According to r²SCAN, CrRhPd6 in P4/mmm (-3% biaxial strain in the (110) plane) (remark: doubtful) has a net moment of 0.00 μB per atom.
At the MACE-MPA-0 (machine-learned potential) level, LaYP2 in R-3m (remark: without LO-TO splitting) shows a top optical phonon of 284 cm⁻¹.
According to PBEsol, In2Fe2SbTe3 in Imm2 has a density of 7.276 g/cm³, a mean distance to the nearest neighbour of 2.691 Å, a lattice constant a of 5.745 Å, a lattice constant b of 5.833 Å, a lattice constant c of 11.52 Å and a mean distance from the Fe site to its 6 nearest neighbours of 2.812 Å.
According to rVV10, TiSn2NbS8 in P3m1 (remark: without LO-TO splitting) has a top optical phonon of 358 cm⁻¹.
According to LDA, Cu2InBi in Pmm2 has a density of states within about 0.2 eV of the Fermi level of 0.358 states/eV per atom and a mean Fermi velocity of 9.480 10⁵ m/s.
According to rVV10, thiourea phase V (CH4N2S) (at p = 6 GPa) (remark: doubtful) has a hole mass (harmonic mean over directions) of 0.985 m_e.
At the PBEsol level, VIrRhCo in Pmmm (at p = 2 GPa) shows a density of states within about 0.2 eV of the Fermi level of 0.608 states/eV per atom and a mean Fermi velocity of 4.156 10⁵ m/s.
At the MACE-MPA-0 (machine-learned potential) level, TaNiAgAl in F-43m shows a volume of 15.2 Å³ per atom.
According to GW (G0W0 from PBE), Cs2PdS2 in Cmc2_1 has a calculated band gap of 2.20 eV.
At the HSE06+D3(BJ) level, In4S2Se3Te in Pm (at p = 3 GPa) shows an onset of strong absorption (10 per μm) of 2.346 eV, a reflectance at 589 nm of 30.13 %, a refractive index at 589 nm of 3.400, an extinction coefficient at 589 nm of 0.325, a refractive index at 193 nm of 2.026 and an extinction coefficient at 193 nm of 2.110.
At the PBEsol level, BaV2SnO6 in P4/mmm (remark: doubtful) shows an energy of formation of -2.38 eV per atom.
At the rev-vdW-DF2 level, NbPt2S3Se3 in Cm shows a density of states within about 0.2 eV of the Fermi level of 0.229 states/eV per atom.
According to EV93, La3Cu3Bi4 in I-43d has a calculated band gap of 0.29 eV.
At the LDA level, CoIrNi2Cu2 in C2/m shows a density of states within about 0.2 eV of the Fermi level of 1.226 states/eV per atom, a spin polarisation near the Fermi level of -45.17 % and a largest spin moment on one atom of 1.600 μB.
At the PET-OMat-S (machine-learned potential) level, InGaMgO4 in R3m shows a volume of 12.1 Å³ per atom.
At the PBEsol level, ZrNbMn2 in I41/amd (no spin) shows a volume of 14.6 Å³ per atom.